Simulation summary

| Crystal | Space group | System | Theory | Result |
|---|---|---|---|---|
| NaRuMo2O8 | C2/m | Ru-99 Mossbauer data | DFT-r2SCAN | isomer shift against Ru metal (Ru) -0.53 mm/s; quadrupole coupling (Ru) -1.47 mm/s; field gradient Vzz (Ru) -19.0 ×10²¹ V/m²; field gradient's asymmetry (Ru) 0.01 |
| Pt4Cu3Ga | P4/mmm | - | DFT-r2SCAN | mean interband ε2 from 800 to 2500 nm 34 |
| Gd4Ga2O9 | P21/c | - | DFT-r2SCAN | electrons per atom (filled shells, Ga 4p) 0.8; band centre from the valence band top (filled shells, Ga 4p) -2.95 eV; electrons per atom (filled shells, O 2p) 4.9; band centre from the valence band top (filled shells, O 2p) -1.69 eV |
| Mg2RhSn2 | C2/m | - | DFT-r2SCAN | resistivity times mean free path along worst axis 28.5 ×10⁻¹⁶ Ω m² |